Within HSE06, an O vacancy near the interface of Si4O5N2 on Si(001) (4.7 Å into the amorphous Si4O5N2 from interface 1, total charge 0, reaction: among the atoms of Si-Si + H2, a step that breaks H-H and forms Si-H and Si-H) (remark: one path at one site in one model; may include a change elsewhere in the stack; not checked against measurements) is found to have a ΔEIS vs. neutral site + H2(g) of 0.18 eV and a formation energy of the final state from the neutral site and gas-phase H2 of -2.57 eV.